Computed values

According to ωB97M-V//ωB97X-D3(BJ), dissociative electron capture by gaseous OsH4 to give OsH3⁻ and atomic hydrogen (remark: not checked against measurements; a ground state's spin is unsure) has a thermochemical threshold energy at 0 K of 1.74 eV. At the r2SCAN-D4//ωB97X-D3(BJ) level, the gas-phase dissociative electron attachment e⁻ + SiH(NMe2)3 → Si(NMe2)3 + H⁻ (remark: not checked against measurements) shows a thermochemical threshold energy at 0 K of 3.08 eV. At the optB88-vdW//rev-vdW-DF2 level, the F-transfer step from adsorbed BF3 to the Mo(110) surface, BF3* → BF2* + F* (remark: the same calculation in rev-vdW-DF2 missed its lab check) shows an activation barrier from the adsorbed reactant of 0.35 eV and an energy of the transition state relative to the gas-phase reactant of -0.31 eV. According to PBE0-D3(BJ)/SMD//B3LYP-D4, the aqueous cleavage of the Si-N bond of Si(NH2)3-N(CH3)2 (a cluster model of SiCN) by acid hydrolysis with H3O⁺ (3 further explicit waters, etchant at 1 mol/L, associative path) (remark: this method missed its lab check; probably overstates the barrier, as another protonated group would leave first; ωB97M-V's Si-N barriers are far below those from measured etch rates) has a Gibbs energy barrier at 25 °C (largest rise from the reactants or any minimum reached first) of 34.8 kJ/mol and a log10 of the Eyring rate per bond in s⁻¹ (25 °C, 1 mol/L of etchant) of 6.7. According to PBEsol ΔSCF on r2SCAN+rVV10 geometries, a Si atom (bonded to 3 O and C) of gaseous (3-aminopropyl)triethoxysilane (APTES) (molecule in isolation) has a core-level Si 2p3/2 binding energy (from the vacuum level, calibrated to one measured line) of 106.74 eV and a core-level Si 2p3/2 binding-energy shift (relative to Si bonded to 4 H in gaseous SiH4) of -0.36 eV. According to r2SCAN+rVV10, the m-ZrO2(-111) surface (P21/c phase) (with water at a chemical potential of -1.5 eV from a free molecule's energy at 0 K, lowest termination found) (remark: not checked against measurements) has a water coverage of 2.3 H2O per nm². At the r2SCAN-D4/SMD//B3LYP-D4 level, aqueous-phase water attack on the phosphosilicate glass (PSG) model cluster PO(OH)2-OPO(OH)2 with rupture of the P–O bond (pure water, 3 explicit water molecules added, direct reaction, no adduct formed) (remark: this method missed its lab check; the change with temperature is unreliable) shows a log10 of the Eyring rate per bond in s⁻¹ (80 °C, in pure water) of -2.4 and a log10 of the Eyring rate per bond in s⁻¹ (160 °C, in pure water) of 0.4. According to HSE06 (relaxed in HSE06), a substitutional nitrogen impurity (N_O) in an amorphous oxide of In and Ga in the atomic ratio 3:1 (O site with Ga–O = 2.01 Å and In–O = 2.07, 2.08, 2.28 Å before defect formation, EF = E_CBM, chemical potentials from ½N2 and ½O2) (remark: a learned potential made the glass; not checked against measurements, and a related check on crystals missed; one site in one model) has a formation energy (charge +1) of 5.14 eV, a formation energy (charge 0) of 4.88 eV and a formation energy (charge -1) of 3.94 eV.